compound; case; theory; remark; ¹⁷O quadrupolar coupling constant C_Q [MHz]; EFG asymmetry parameter η
low-density non-crystalline InGaZnO4 (mass density 4.75 g/cm³); O atom (bonded to 2 Ga and 1 Zn at 1.81 to 1.98 Å), no defects, quench #3; r2SCAN; "such values missed their lab check; a learned potential made the glass"; 5.59; 0.62